Computed values

PBE0-D4//rev-vdW-DF2 gives solid V(C5H5)2 (molecular crystal, space group P21/c, 2 formula units per primitive cell) (remark: the same calculation in rev-vdW-DF2 missed its lab check on differences between like compounds; melting and decomposition are ignored; this method overstates metal-organics' vapor pressures, on average over tenfold; a very soft mode may overstate the entropy and pressure) a log₁₀[p_vap(0 °C)/Pa] of 1.3, a log₁₀[p_vap(25 °C)/Pa] of 2.4, a log₁₀[p_vap(50 °C)/Pa] of 3.3, a log₁₀[p_vap(100 °C)/Pa] of 4.8 and an equilibrium sublimation temperature at p = 1 Torr of 292 K. optB86b-vdW on r2SCAN geometries gives vacancy-assisted titanium migration in hexagonal Zr in P63/mmc (substituting for Zr, as a complex with a vacant Zr site) a transition-state titanium magnetic moment of 0.0 μ_B. DFT-r2SCAN predicts that In at the coincidence interface of Cu(111) with bcc Ta(110) (one solute atom per 0.78 nm², matched at 14:10 surface cells, rotated by 10.2°, Ta strained by 3.1% and -2.7%) (remark: this method missed its lab check; an idealized interface, with no sites tried inside the Ta; the conductor would break within itself first) has a Rice-Wang change in work of separation per solute atom, solute on the Ta fracture surface (negative if embrittling) of -0.49 eV and a ΔW_sep (solute on the Ta fracture surface) of -0.10 J/m^2. r2SCAN+rVV10 predicts that the reaction Si-N + HCl → Si-Cl + H-N of one molecule with one Si-N bond in amorphous SiOCN containing 11 atomic percent hydrogen (modeled as Si40O40N18C10H14) (3-bond average, typical sites) (remark: barely checked against measurements; the glass is a bond-switching model; probably about 0.2 eV too low, to judge by coupled cluster on molecules; many such bonds gave no path; at some sites the attacked bond doesn't fully break) has a TS energy (relative to the isolated molecule and bare glass) of 1.41 eV and an activation energy relative to the molecule's lowest-energy state next to the bond of 1.44 eV. RPBE ΔSCF on r2SCAN+rVV10 geometries predicts that a surface Ti atom (bonded to 8 Si, and to F of the adsorbate; 0.1 Å above the adsorbate-free surface's top heavy atom) beside adsorbed atomic F on TiSi2(001) (Strukturbericht C54, clean surface) (coverage 0.64 × 10¹⁴ cm⁻²) (remark: its lab check passed, but had no case like this; the thin slab distorts; the surface is metastable, as it has a lower form) has a Ti 2p3/2 binding energy shift relative to the substrate peak of 1.08 eV. r2SCAN+rVV10 gives the reaction Hf(NMe2)3* → Hf(NMe2)2* + NMe2* (further dissociation; following Hf(NMe2)4 → Hf(NMe2)3* + NMe2*; the grafted Hf is bonded to two O of the surface) on bare amorphous InGaZnO4 (1.16 nm² surface cell) (remark: not checked against measurements; one patch of a glass that a learned potential made; other bonds change too; the initial surface has a lower form) a net energy change on reaction, ΔE of -0.07 eV. ωB97M-V without VV10//ωB97X-D3(BJ) gives gaseous CdF (name: cadmium monofluoride) a dipole moment of 3.75 D. rev-vdW-DF2 gives NH3* + O* → NH2* + OH* on Mo(110) predosed to 8.0 O per nm² (surface cell area 1.12 nm²) (remark: not checked against measurements) a reaction energy with each species adsorbed separately of 0.29 eV. HSE06-D3(BJ)//r2SCAN+rVV10 gives the reaction O-H* + SiHCl3 → O-SiHCl2* + HCl (first ligand exchange) on hydroxylated (101) surface of α-cristobalite SiO2, 4.9 OH nm⁻², all single silanols (1.63 nm² surface cell) (remark: not checked against measurements) a binding energy before reaction (negative if bound) of -0.54 eV, an E_rxn (separated products vs. separated reactants) of -0.48 eV, an energy of reaction from isolated reactants to adsorbed products, before any product desorbs of -0.88 eV and a product desorption energy of 0.41 eV. harmonic transition-state theory on optB88-vdW//rev-vdW-DF2 predicts that Al(C2H5)F2* → Al(C2H5)F* + F* on the Al-terminated RuAl(100) surface (remark: the same calculation in rev-vdW-DF2 missed its lab check on barriers) has a log₁₀ of the forward rate constant k_f (s⁻¹) at 200 °C of 2.2, a log₁₀ of the forward rate constant k_f (s⁻¹) at 300 °C of 4.2, a log₁₀ of the forward rate constant k_f (s⁻¹) at 400 °C of 5.5, a 300 °C reverse rate constant per site at unit coverages, log10(k/s⁻¹) of 10.3 and a log10 of the fraction of gas-phase collisions with the surface that lead to reaction at 300 °C of 0.0. harmonic transition-state theory on RPBE//rev-vdW-DF2 gives the surface reaction SiI2N(CH3)2(ad) → N(CH3)2(ad) + SiI2(ad) on Si-terminated MoSi2(10-11) (hexagonal phase) (remark: the barrier may be too low, as DFT didn't follow the whole path) a log₁₀ of the forward rate constant k_f (s⁻¹) at 200 °C of 9.7, a log₁₀ of the forward rate constant k_f (s⁻¹) at 300 °C of 10.3 and a log₁₀ of the forward rate constant k_f (s⁻¹) at 400 °C of 10.7. a collision-limit estimate on CCSD(T)//PBE0-D3(BJ) gives the gas-phase reaction GeH3(NEt2) → GeH3 + NEt2 (remark: not checked against measurements) a maximum possible log10 k∞ at 200 °C, k∞ in s⁻¹ of -14.0, a maximum possible log10 k∞ at 300 °C, k∞ in s⁻¹ of -8.3 and a maximum possible log10 k∞ at 400 °C, k∞ in s⁻¹ of -4.4.